Simulation summary

Calculations on an O atom (bonded to 2 Ga and 2 Zn; 2.47 Å from the defect) at interstitial H (charge +1; as a hydroxyl; nearest metals Ga at 2.3 Å, Zn at 2.5 Å, In at 2.5 Å, Ga at 2.6 Å and Zn at 2.9 Å) in amorphous indium gallium zinc oxide with an atomic ratio of In:Ga:Zn = 2:1:2 with LAK on r²SCAN geometries (remark: such values missed their lab check; a learned potential made the glass) yield a quadrupole coupling C_Q of ¹⁷O of 2.40 MHz. Calculations on substitutional Sc on Al sites at the Al3Sc(111)/TaN(0001) interface (WC-type TaN, Ta-terminated) (1 antisite/0.87 nm², 1:4 surface-cell match, twist angle 0°, strain in TaN of -1.6% and -1.6%) with RPBE (remark: not checked against measurements; an idealized interface, with no sites tried inside the TaN) yield a segregation energy from a substitutional site in bulk Al3Sc (negative if bound) (most stable site) of 0.16 eV. With ωB97M-V//ωB97X-D3(BJ), we obtain for the gas-phase dissociation H2CN → HCN + H (parent molecule: methaniminyl radical) (remark: not checked against measurements) a bond dissociation energy at 0 K of 1.14 eV. With r2SCAN meta-GGA, we obtain for an In atom (with a share of the trapped electrons; neighbours O at 2.10, 2.23, 2.31 and 2.47 Å; nearest metal Zn at 2.65 Å; 2.6 Å from the defect) at interstitial H (charge -1; as a hydroxyl; nearest metals Zn at 2.5 Å, In at 2.6 Å, In at 2.6 Å, Ga at 2.7 Å and Zn at 2.9 Å) in amorphous In-Ga-Zn oxide (In:Ga:Zn = 5:1:6) (remark: such values missed their lab check, which had only other elements; a learned potential made the glass; it may ionize in a larger cell; metals trap two of the electrons, and in HSE06 such forms are almost never as stable as charge +1) a quadrupole coupling C_Q of ¹¹⁵In of -376 MHz and a field-gradient asymmetry η of 0.31.